Calculated properties

At the DFT (r2SCAN) level, Ba2ZnGe2S7 in P-421m shows a magnetization M of 0.00 Bohr magnetons per atom.